{"compound": "(0001) face of beta-Si3N4 bearing 6.0 NH2 and 6.0 NH species per square nanometre", "system": "surface N atom (bonded to 2 H, and to C of the adsorbate; 1.7 Å above the adsorbate-free surface's top heavy atom) beside reacted MeCHO (turned into C2H6NO (with NH2 from the slab, on Si)), coverage 0.67 per nm²", "method": "r²SCAN ΔSCF on r²SCAN+rVV10 geometries", "remark": "its lab check passed, but had no case like this; other products may be lower", "N 1s core ionization energy (relative to the vacuum level of the surface with no adsorbate, calibrated using one experimental peak) [eV]": 403.13, "N 1s CLS relative to the substrate component [eV]": 2.71, "N 1s core-level shift excluding final-state screening, relative to the same line of the substrate [eV]": 1.29, "final-state term of ΔEB(N 1s) relative to the substrate peak [eV]": 1.42}